{"compound": "NbS", "space_group": "P-3m1", "system": "Cd substituting for Nb, 1 in 18", "method": "HSE06", "substitution energy E_sub [eV]": 2.24}
{"compound": "ScO2", "space_group": "C2/m, #12", "system": "P on the O site (P_{O}) (next to 4 Sc), 1 out of 16", "method": "TASK", "total spin magnetic moment of the cell [μ_B]": 1, "highest spin magnetic moment among all atomic sites [μ_B]": 0.332}
{"compound": "Mg2HfZr3N6", "space_group": "C2/m", "system": "(010) surface, 4.8 Å film", "method": "PBEsol", "surface energy σ [J m-2]": 2.61}
{"compound": "CaCoF4", "space_group": "I4_1/a, #88", "system": "(001) surface plane, 8.2 Å thick", "method": "r²SCAN+rVV10", "ionization potential (IP) [eV]": 5.79}
{"compound": "Sc3CoRh2Pt6", "space_group": "C2/m", "method": "HISS", "remark": "doubtful", "E_mix (ref. ScRhPt2 and ScCoPt2, both P4/mmm) [meV atom⁻¹]": -33.60}
{"compound": "BaSrCa4P2Sb2", "space_group": "I4mm", "method": "HSE06", "polycrystalline shear modulus in the Voigt-Reuss-Hill approximation [GPa]": 11.83, "isotropic Young's modulus in the Voigt–Reuss–Hill (VRH) scheme [GPa]": 31.01, "E_mix (ref. BaCa2PSb and SrCa2PSb, both P4mm) [meV atom⁻¹]": 4.837, "Voigt-Reuss-Hill Poisson ratio ν_VRH": 0.311, "vL (polycrystal) [km/s]": 3.720, "transverse sound velocity vt of the polycrystalline aggregate [km/s]": 1.949}
{"compound": "MgYCu4", "space_group": "F-43m, #216", "method": "PBEsol", "volume [Å3/atom]": 15.1}
{"compound": "Sc4STe5", "space_group": "C2/m, #12", "system": "(010) surface plane, 7.8 Å thick", "method": "HSE03", "calculated direct band gap [eV]": 0.663}
{"compound": "CrB-type TaB", "system": "(100) surface plane, 4.9 Å thick", "method": "r2SCAN", "surface energy σ [J m-2]": 4.25}
{"compound": "Sc2RuBi", "space_group": "P4/mmm", "system": "Mn substituting for Sc, 1 in 16", "method": "MACE-MPA-0 (machine-learned potential)", "substitution energy E_sub [eV]": 1.51}
{"compound": "In4PAsSb2", "space_group": "P3m1, #156", "system": "(11-20) surface plane, 4.4 Å thick", "method": "HISS+SOC", "ionization potential (IP) [eV]": 5.72}
{"compound": "Hf2NbC3", "space_group": "I4/mmm, #139", "system": "(001) surface plane, 20.4 Å thick", "method": "LDA", "remark": "doubtful: it includes the strain energy of another functional's geometry", "surface energy σ [J m-2]": 2.07}